{"compound": "low-density a-InGaZnO4 model with ρ = 4.75 g·cm⁻³", "system": "O atom (bonded to 2 In and 1 Ga; 2.42 Å from the defect) at an O vacancy (charge +2; the missing O was bonded to 2 In and 2 Zn; nearest metals Zn at 1.9 Å, Zn at 2.3 Å, In at 2.3 Å, In at 3.0 Å and Zn at 3.3 Å)", "method": "r2SCAN", "remark": "such values missed their lab check; a learned potential made the glass; the structure isn't a minimum in HSE06; includes a lasting rearrangement of the glass", "quadrupole coupling C_Q of ¹⁷O [MHz]": 5.07, "field-gradient asymmetry η": 0.49}